At the CHGNet 0.3.0 (machine-learned potential) level, ordered Hf₀.₂₅Ti₀.₇₅O₂ [C222] (+3% biaxial strain in the (100) plane, other dimensions held) shows a strain energy Es of 24.65 meV atom⁻¹ and a mean in-plane stress σ∥ (positive = tensile) of 10.08 GPa. According to PBEsol, Li₂CuSb [F4̄3m] (+1% biaxial strain in the (001) plane) has a wavenumber of the lowest-lying optical phonon at the Brillouin zone centre (negative if imaginary) of 127.1 cm^-1. According to PBE, In6PAs4Sb [Pm] (+2% biaxial strain in the (001) plane) has a V/N of 31 Å3/atom. According to r2SCAN, CuNiSe₂ [P3m1] (+2% biaxial strain in the (0001) plane) has a theoretical band gap of 0.0 eV. Experiment gives unstrained TiO2 (anatase, I41/amd) a hole mass of 0.8 m_e. According to PBE, rutile TiO₂ [P4₂/mnm] (+3% biaxial strain in the (001) plane) has a directionally averaged hole effective mass (harmonic mean) of 1.923 m0, a strain energy Es of 18.12 meV atom⁻¹ and a mean in-plane stress σ∥ (positive = tensile) of 8.657 GPa. According to HSE06@PBE, a sheet of SnSe (-1% biaxial strain in its plane) has a theoretical band gap of 1.2 eV. According to PBE+U, ordered Sn₀.₅Si₀.₅O₂ [Cmmm] has a conduction-band effective mass of 0.26 m0. According to PBEsol, MoCrGe₂S₂ [P2/m] (remark: not the ground state) has a net magnetic moment μ of 0.2 μ_B/atom. According to PBEsol, MnMo₃P₄ [P6̄m2] (at 5 GPa) has a DOS near EF (about ±0.2 eV) of 0.477 states/eV per atom and a largest single-site spin moment (m_max) of 0.004 Bohr magnetons. At the SevenNet-0 (machine-learned potential) level, In₈P₃As₂Sb₃ [Pm] shows a wavenumber of the lowest-lying optical phonon at the Brillouin zone centre (negative if imaginary) of 37.81 cm^-1. At the PET-OMAD-S (machine-learned potential) level, AlCN₂ [P6₃/mmc] shows an elastic constant C44 of 153.0 GPa. At the PET-OMat-S+D3(BJ) (machine-learned potential) level, WMoS3Te [P3m1] (-1.5% biaxial strain in the (0001) plane) shows a strain energy Es of 6.251 meV atom⁻¹ and a mean in-plane stress σ∥ (positive = tensile) of -3.550 GPa. At the PET-OMat-S+D3(BJ) (machine-learned potential) level, HgZnSTe [Pmm2] (remark: without LO-TO splitting) shows a highest Γ-point phonon frequency of 245 cm^-1. According to PBE+D3, Zn₂AsF [R3m] (at 15 GPa) has a DOS near EF (about ±0.2 eV) of 0.114 states/eV per atom. At the HSE06 level, ordered Sn₀.₆₂₅Ge₀.₃₇₅O [Cm] shows a theoretical band gap of 2.5 eV. At the PBE level, ordered AlAs₀.₅Sb₀.₅ [R3m] (-2% biaxial strain in the (11-20) plane) shows a wavenumber of the lowest-lying optical phonon at the Brillouin zone centre (negative if imaginary) of 54.96 cm^-1.